{"compound": "bare NbN(100)", "system": "recoil ejection of N from the surface, kick along the outward normal to the N atom, which has 5 N-Nb bonds to the surface and is outermost, 0.78 nm² cell at 0 K, one trajectory after a recoil of 7.93 eV", "method": "r²SCAN molecular dynamics", "normal translational energy En of N at time 5.23 fs [eV]": 7.18, "normal translational energy En of N at time 10.97 fs [eV]": 5.25, "normal translational energy En of N at time 16.76 fs [eV]": 3.21, "normal translational energy En of N at time 26.43 fs [eV]": 1.41, "normal translational energy En of N at time 40.92 fs [eV]": 0.68, "normal translational energy En of N at time 57.76 fs [eV]": 0.47}